Within r²SCAN+rVV10, a surface Zr atom (bonded to 6 O, and to O of the adsorbate; 1.3 Å below the adsorbate-free surface's top heavy atom) beside the adsorbed product of the step O-Hf(NMe2)3* + H2O → O-Hf(NMe2)2(OH)* + HNMe2 (earlier: Hf(NMe2)4 binds at O-H and loses NMe2 as HNMe2) on hydroxylated monoclinic ZrO₂(1̄11) surface (4.5 bridging OH/nm²) (adsorbed at an areal density of 0.75/nm²) (remark: the product may have lower forms) is found to have a shortest Zr-O bond distance of 2.06 angstrom, a distance from Zr to its farthest bonded O neighbor of 2.24 angstrom and a d(Zr–O_ads) of 2.22 angstrom.

Within HSE06 on r²SCAN geometries, GaN (P63mc) with Zr on 6.25% of the Ga sites (2.7×10²¹ cm⁻³) (periodic array of neutral dopants, at the undoped r2SCAN lattice, no spin-orbit coupling) (remark: not checked against measurements; dopant states pin the Fermi level, so the carrier count is an estimate) is found to have a ⟨E⟩ − E_VBM of the lowest majority-spin Zr d conduction-band level of 4.96 eV, a bottom of the lowest Zr d level in the majority-spin channel of the conduction band, relative to the valence band maximum of 4.63 eV, a lowest majority-spin Zr d CB resonance, upper edge above Ev of 5.24 eV, an occupancy f of the lowest Zr-d level in the CB (majority spin) of 18 % and a PDOS weight on Zr of the lowest majority-spin Zr-d conduction-band level of 60 %.

Within rev-vdW-DF2, HCOOH* → HCO* + OH* on CO/Ir(111) (CO precoverage = 7.8 nm⁻²) (periodic surface cell of 1.03 square nanometres) (remark: not checked against measurements; the layer rearranges into a higher form than its reference, and a lower one may exist) is found to have a reaction energy E_rxn, non-interacting separate adsorbates of 0.46 eV.

An oxygen–carbon defect pair (O_N–C_N) in h-boron nitride (P6₃/mmc, #194) (at the measured lattice, charge +1, spin 1/2, about Cs symmetry, nucleus: O with 3 B at 1.47 to 1.50 Å, part of the defect, 2.54 Å from the atom with the most spin) was studied in hybrid DFT (HSE06), where its ¹⁷O isotropic hyperfine coupling constant equals 0.34 MHz, its axial component of the ¹⁷O hyperfine tensor, (A∥ − A_iso)/2 equals -1.07 MHz, its ¹⁷O quadrupole coupling constant equals 5.10 MHz, its quadrupole asymmetry parameter equals 0.21, its local spin population from Voronoi analysis equals 0.006 electrons and its atomic p spin population ρp (PAW sphere) equals 0.005 electrons.

Within r²SCAN with semicore states, an In atom (bonded to 6 O at 2.12 to 2.47 Å) in amorphous ternary oxide containing indium and zinc in a mole ratio of 2 to 1 (defect-free quenched configuration #8) (remark: such values missed their lab check, which had only other elements; a learned potential made the glass) is found to have an indium-115 quadrupolar coupling C_Q of 307 MHz.

An ordered monolayer of the sulfonic acid C18H38O3S (R-SO3H → RSO3* + H*, R = octadecyl, H* on a surface anion) on bare rutile GeO2(110) was studied in optB88-vdW on rev-vdW-DF2 geometries (remark: not checked against measurements; sensitive to the slab's thickness; a small difference, which magnifies errors), where its reaction energy per additional molecule as coverage goes from 2.80 to 3.74 nm⁻² (negative if favourable) equals -3.3 eV.

An ordered monolayer of the phosphonic acid C12H11O3P (R-PO(OH)2 → RPO3H* + ½ H2, R = biphenyl-4-yl) on bare Al(111) substrate (4.15 × 10¹⁴ molecules/cm², 2 per cell) was studied in BEEF-vdW on rev-vdW-DF2 geometries (remark: not checked against measurements; a thicker slab binds a little more weakly; a proton has passed between the heads, so the equation gives their average form), where its ΔE_rxn per molecule (vs uncoated surface + gas, negative if favourable) equals -2.57 eV.

the aqueous cleavage of the Si-O bond of Si(OH)3-OZr(OH)3 (a cluster model of a silicate of Zr) by water (helped by H3PO4) (3 further explicit waters, etchant at 1 mol/L, associative path) was studied in LC-ωPBE-D3(BJ)/SMD//B3LYP-D4 (remark: this method missed its lab check; the metal has fewer neighbors than in many solids, so may react far more easily than its film; the metal may hold too few waters; forms with a further bridge, which can be much lower, were left out), where its decadic logarithm of the Eyring–Polanyi rate per bond in s⁻¹ at 25 °C with etchant at 1 mol dm⁻³ equals -1.4.

A lithium–carbon defect pair (Liᵢ–C_O) in low quartz (silica) (charge 0, spin 1/2, about C1 symmetry, nucleus: O with 2 Si at 1.61 to 1.62 Å, 2.81 Å from the atom with the most spin) was studied in r²SCAN on HSE06 geometries, where its ¹⁷O quadrupole coupling constant equals -4.93 MHz and its local spin population from Voronoi analysis equals 0.026 electrons.

A vacancy–antimony defect pair (V_Sn–Sb_Sn) in rutile tin dioxide (P4₂/mnm, #136) (charge -2, spin 1/2, about C1 symmetry, nucleus: Sn with 6 O at 2.02 to 2.08 Å, 2.06 Å from the atom with the most spin) was studied in r²SCAN on HSE06 geometries (remark: not fully relaxed; the isotropic part lacks core polarization), where its ¹¹⁹Sn isotropic hyperfine parameter equals 263 MHz and its anisotropic part (A∥ − a)/2 of the ¹¹⁹Sn hyperfine interaction equals 5.44 MHz.

A Ga atom (bonded to 4 O; 2.36 Å from the defect) at interstitial H (charge -1; as a hydroxyl; nearest metals Ga at 2.4 Å, Ga at 2.6 Å, Ga at 2.8 Å, Ga at 2.9 Å and Ga at 3.1 Å) in amorphous Ga-Zn oxide (Ga:Zn = 2:1) was studied in HSE06 on r²SCAN geometries (remark: such values missed their lab check; a learned potential made the glass; metals trap two of the electrons), where its NQCC C_Q for Ga-71 equals -13.7 MHz.

Within r²SCAN+rVV10, a loss peak (mostly the antisymmetric C-H stretch of CH3 bonded to N) in the infrared difference spectrum (after less before, reacting groups only, field normal to the surface, 20 cm-1 line width) of the step NMe2* → NMe* + CH3* (earlier: NMe2 is adsorbed alone) on bare Mo(110) (1.1 nm² cell) (remark: not checked against measurements; the product may have lower forms) is found to have an equivalent single-line IR intensity of the bleach (peak-height basis, per cell) of 2.0 km/mol.

Within optB86b-vdW on r²SCAN geometries, a cadmium dopant on a titanium site in cubic titanium nitride (TiN) (Fm3̄m, #225) (Δμi ≤ 0 and vacancy E_f ≥ 0 as the only bounds on the rich limits, no limits from other compounds) (remark: not checked against measurements) is found to have a Cd impurity formation energy in the Ti-rich limit, referenced to bulk Cd of 5.32 eV and a Cd impurity formation energy in the N-rich limit, referenced to bulk Cd of 2.80 eV.

Within DD-r²SCAN, Cd on Ga's site next to a vacancy of Ga in wurtzite GaN (P63mc) (net spin 0 μB at charge 0 and 1 μB at charge -1, in a metastable form at charge -1) (remark: the same atoms are lower as another defect) is found to have a (0/-) charge transition level above the VBM of 2.01 eV and a (0/-) charge transition level below the CBM of 1.68 eV.

atomic Al adsorbed on Al/Ir-terminated IrAl(110) precovered with 7.8 Cl per nm² (1.02 nm² cell) was studied in RPBE//rev-vdW-DF2 (remark: the same calculation in rev-vdW-DF2 missed its lab check on clean surfaces; the surface itself rearranges; the layer rearranges into a higher form than its reference, and a lower one may exist; an adsorbed state may be short-lived), where its ΔEf (reference: Al(s)) equals 1.26 eV and its ΔE_ads relative to the clean surface (positive = weaker adsorption) equals 1.93 eV.

Within r²SCAN+rVV10, a short-circuited TiN(111)/Al₀.₆₇Sc₀.₃₃N(0001)/TiN(111) capacitor with a wurtzite film and Ti-terminated electrodes (8 cation planes thick, ordered alloy with zigzag chains of the rarer cation, rock-salt TiN strained to fit the film, abrupt single-domain model, with Mo in place of the metal of the electrode's first plane at its top interface, polarized toward the top interface, planes counted from the interface that the polarization points away from) (remark: not checked against measurements; the electrode is strained by up to 5.6%) is found to have a local cation–anion polar displacement normal to the interface at cation plane 1 of 0.63 angstrom, a local cation–anion polar displacement normal to the interface at cation plane 2 of 0.52 angstrom, a local cation–anion polar displacement normal to the interface at cation plane 3 of 0.53 angstrom, a local cation–anion polar displacement normal to the interface at cation plane 4 of 0.54 angstrom, a local cation–anion polar displacement normal to the interface at cation plane 5 of 0.54 angstrom and a local cation–anion polar displacement normal to the interface at cation plane 6 of 0.53 angstrom.